Simulation summary

We ran hybrid DFT (HSE06) on Y2OTe2 in P-6m2 (+2% uniaxial strain along [0001], other dimensions held) and found that its calculated lowest direct bandgap is 1.384 eV.